First-principles data

Ru diffusion along the coincidence interface of Rh(111) with β-Si₃N₄(0001), domain-matched at 25:3 surface unit cells, 30° twist, Si₃N₄ carrying strains of 2% and 2% by DFT-PBEsol (remark: the same calculation in r2SCAN missed its lab check; an idealized interface; not relaxed in its magnetic state) => activation energy in the easiest direction minus the bulk value -1.08 eV, ΔQ + E_seg for the direction of lowest activation energy, with ΔQ = Qgb − Q_bulk -1.17 eV
Pt diffusion along the coincidence interface of Cu(111) with β-Si₃N₄(0001), domain-matched at 9:1 surface unit cells, 0° twist, Si₃N₄ carrying strains of -0.3% and -0.3% by RPBE (remark: the same calculation in r2SCAN missed its lab check; an idealized interface; may depend on the cell's width) => activation energy in the easiest direction minus the bulk value -0.21 eV, ΔQ + E_seg for the direction of lowest activation energy, with ΔQ = Qgb − Q_bulk -0.37 eV